Al2CO (11-20) in P-6m2, thickness t = 5.2 Å / DFT (PBEsol) / E_vac − E_CBM 3.1 eV
ordered AlP0.5As0.5 (100) in P-4m2, thickness t = 6.0 Å / DFT-LDA / E_vac − E_CBM 5.2 eV
NaSnN (11-20) in P63mc, thickness t = 5.0 Å / HSE06@PBE / E_vac − E_CBM 2.0 eV
baddeleyite TiO2 (001), thickness t = 7.5 Å / DFT (r2SCAN) / E_vac − E_CBM 4.7 eV [experiment: TiO2 (phase not stated): electron affinity 3.9 eV]